DFT results

compound	case	theory	remark	standard free energy change ΔG° at 25 °C [kJ mol⁻¹]
the aqueous conversion of [MoO(C2H3O2)(OH)2(H2O)2] (distorted octahedral, doublet, ligand bound by 1 carboxyl O) to [MoO(C2H4O2)(OH)3] (trigonal bipyramidal, doublet, ligand bound by 1 carboxyl O, protonated at carboxyl O)	balanced by liquid water; ligand, in any protonation state: acetate	LC-ωPBE-D3(BJ)/SMD//B3LYP-D4 with no outer waters	not checked against measurements	-4.3
aqueous conversion of [Co(CH2N5)(OH)(H2O)4]⁺ (octahedral, singlet, ligand bound by 1 ring N) to [Co(CH2N5)(OH)(H2O)3]⁺ (trigonal bipyramidal, quintet, ligand bound by 1 ring N)	balanced by liquid water; ligand, in any protonation state: 5-aminotetrazolate	ωB97M-V/SMD//B3LYP-D4 with no outer waters	not checked against measurements; a structure keeps a stray imaginary mode	-7.6
aqueous conversion of [Sn(C2O4)2(H2O)2] (octahedral, singlet, ligand bound by 4 carboxyl O) to [Sn(C2O4)2(H2O)3] (pentagonal bipyramidal, singlet, ligand bound by 4 carboxyl O)	balanced by liquid water; ligand, in any protonation state: oxalate	ωB97M-V/SMD//B3LYP-D4 with no outer waters	not checked against measurements	10.9
aqueous conversion of [Zr(C4H2O4)(OH)2(H2O)2] (distorted octahedral, singlet, ligand bound by 2 carboxyl O) to [Zr(C4H2O4)(OH)2(H2O)5] (square antiprismatic, singlet, ligand bound by 1 carboxyl O)	balanced by liquid water; ligand, in any protonation state: maleate	LC-ωPBE-D3(BJ)/SMD//B3LYP-D4 with no outer waters	not checked against measurements	58.3